Simulation summary

We ran AM05 on a (10-10) slab of TaCrAlC in #186 (10.3 Å slab) and found that its magnetization M is 0.19 Bohr magnetons per atom.
We ran r2SCAN meta-GGA on YFeB in #129 and found that its magnetization M is 0.38 Bohr magnetons per atom.
When a (1 1 0) slab of Fe3PtNi2 in #123 (5.5 Å slab) is calculated with HSE06 hybrid DFT, the magnetization M is 1.93 Bohr magnetons per atom.
When a sheet of V2Sn2S3Se5 in Cm (1 layer) is calculated with HSE06+D3(BJ), the magnetization M is 0.20 Bohr magnetons per atom.
When HfMn4As2 in #136 is calculated with mBEEF (remark: doubtful), the magnetization M is 0.89 Bohr magnetons per atom.
When the (110) surface of TiMnIrZn in F-43m (6.3 Å film) is calculated with mBEEF (remark: doubtful), the magnetization M is 0.77 Bohr magnetons per atom.
We ran PBEsol+SOC on a (0 0 1) slab of U2RhC2 in #139 (6.2 Å slab) and found that its magnetization M is 0.39 Bohr magnetons per atom.
When FeCo5Ni2 in #139 is calculated with r2SCAN meta-GGA, the magnetization M is 1.67 Bohr magnetons per atom.
We ran DFT (PBEsol) on a (1 0 0) slab of FeSb2O6 in #136 (7.0 Å slab) and found that its magnetization M is 0.47 Bohr magnetons per atom.
We ran r2SCAN meta-GGA on a (10-10) slab of gamma-manganese selenide (3.6 Å slab) (remark: not the ground state) and found that its magnetization M is 2.50 Bohr magnetons per atom.
We ran AM05 on a (1 1 0) slab of cesium hexachlororuthenate(IV) in #225 (7.2 Å slab) and found that its magnetization M is 0.22 Bohr magnetons per atom.
When Pt6Ni5Al in #12 is calculated with HSE12, the magnetization M is 0.66 Bohr magnetons per atom.
When the (010) surface of Pd3NiZn2 in Cmmm (6.3 Å film) is calculated with DFT (PBEsol), the magnetization M is 0.09 Bohr magnetons per atom.
When CuC4N6 in #136 is calculated with AK13, the magnetization M is 0.09 Bohr magnetons per atom.
When a (1 1 0) slab of VMnFeGa in #216 (4.0 Å slab) is calculated with r2SCAN meta-GGA (remark: doubtful), the magnetization M is 0.85 Bohr magnetons per atom.
We ran HSE06 hybrid DFT on EuHgPb in #186 and found that its magnetization M is 2.34 Bohr magnetons per atom.
We ran HSE06 hybrid DFT on a (0001) slab of MnNi3 in #194 (8.1 Å slab) and found that its magnetization M is 1.60 Bohr magnetons per atom.
When the (10-10) surface of Ti6MnP2 in P-62m (11.7 Å film) is calculated with r2SCAN meta-GGA (remark: doubtful), the magnetization M is 0.17 Bohr magnetons per atom.
When a (0001) slab of cobalt in #166 (22.6 Å slab) is calculated with DFT (PBEsol), the magnetization M is 1.68 Bohr magnetons per atom.
When a (0 0 1) slab of Ni2Cu in #15 (10.1 Å slab) is calculated with DFT (PBEsol), the magnetization M is 0.34 Bohr magnetons per atom.
When Co2Ru4Ni6Cu3 in #12 is calculated with r2SCAN meta-GGA, the magnetization M is 0.47 Bohr magnetons per atom.
When Fe3Co4 in Fmmm is calculated with r2SCAN meta-GGA, the magnetization M is 2.20 Bohr magnetons per atom.
When a (1 1 0) slab of RhCoZnSn in #216 (6.4 Å slab) is calculated with DFT (PBEsol) (remark: doubtful), the magnetization M is 0.17 Bohr magnetons per atom.
We ran HISS on a (1 0 0) slab of Co2Zn2Ga in #127 (5.9 Å slab) and found that its magnetization M is 0.68 Bohr magnetons per atom.